| Formula | Symmetry | Theory | Remark | Total magnetic moment per atom [μ_B/atom] |
|---|---|---|---|---|
| C37 Si35 | P-42m, #111 | HSE06 hybrid DFT | - | 0.0 |
| C1 N2 Re5 | P6₃/mmc, #194 | r2SCAN meta-GGA | - | 0.0 |
| Mg6 S1 Se5 | C2/m, #12 | r2SCAN meta-GGA | - | 0.0 |
| Ag5 Au1 Bi1 Cs12 Se2 Ta5 Te22 | C2, #5 | r²SCAN+rVV10 | - | 0.0 |
| Al1 As1 Nb7 O32 V7 | P1, #1 | r²SCAN+U | the magnetic order is undecided | 0.0 |
| B8 Mo3 Sc1 | Fmmm, #69 | r2SCAN meta-GGA | - | 0.0 |
| Hf2 Os1 W3 | R-3m, #166 | r2SCAN meta-GGA | - | 0.0 |
| Bi2 Ca1 Th1 | P4/mmm, #123 | r2SCAN meta-GGA | - | 0.0 |